DFT results

compound	symmetry	system	theory	remark	result
BaLu2As2	I4/mmm, No. 139	constrained to the BaSc2As2 lattice	HSE	-	computed band-gap energy 0.00 eV
FeC2N2SeS	Cm	-	r2SCAN+rVV10	not the ground state	mean atomic volume 17.3 Å^3/atom
Mg2TiRh4In	P4/mmm	-	GGA-PBEsol	-	mean atomic volume 14.8 Å^3/atom
K5NaO2Po	P4/mmm, No. 123	-	r²SCAN	-	D_calc 2.647 g/cm³; average distance from each atom to its closest neighbor 2.650 angstrom; unit-cell parameter a 5.325 angstrom; lattice parameter c 10.17 angstrom; mean bond length between the Na site and its 2 nearest neighbours 2.171 angstrom
Pb3Hg3S4Se2	P3m1, No. 156	-	GGA-PBEsol	without LO-TO splitting	highest optical phonon frequency at Γ 267 cm⁻¹
LaRu2GeP	I4mm, No. 107	constrained to the SrRu2GeP lattice	HISS+SOC	-	computed band-gap energy 0.00 eV
K2CdSiS4	I-42m, No. 121	-	GGA-PBEsol	-	mean atomic volume 23.4 Å^3/atom
In2Ga2PAs3	R3m	+3% biaxial strain in the (10-10) plane, other dimensions held	GGA-PBEsol	without LO-TO splitting	highest optical phonon frequency at Γ 295 cm⁻¹
CrNi5	Cmmm, No. 65	-	HSE	doubtful	E_form -0.01 eV atom⁻¹
Ba2CuO2F	R-3m	-	GGA-PBEsol	-	elastic modulus C33 50.41 GPa; elastic modulus C44 13.29 GPa; Voigt-Reuss-Hill Poisson ratio ν_VRH 0.377; v_L (polycrystal) 3.640 km s⁻¹; shear sound speed (polycrystalline) 1.620 km s⁻¹; θ_D from the mean sound velocity 197.1 K
In4PSb3	P3m1	-	mBEEF	-	electronic density of states near the Fermi level (within about 0.2 eV) 0.038 states/eV per atom
SrNiSi	P4/nmm, No. 129	-	HSE	-	E_form -0.47 eV atom⁻¹